With optB86b-vdW, we obtain for ordered Ta$_{0.5}$Nb$_{0.5}$VAl [Imm2] (remark: doubtful: it includes the strain energy of another functional's geometry) an excess enthalpy over a mechanical mixture of Imma TaVAl and Imma NbVAl of 1.239 meV atom⁻¹.